Simulation summary

Lu3O4Br in Cmcm, #63 was studied in DFT-PBE, where its volumetric mass density equals 9.12 g cm⁻³, its decomposition energy ΔEd (compound minus competing phases) equals 68 meV/atom and its energy of cohesion equals 6.49 eV atom⁻¹.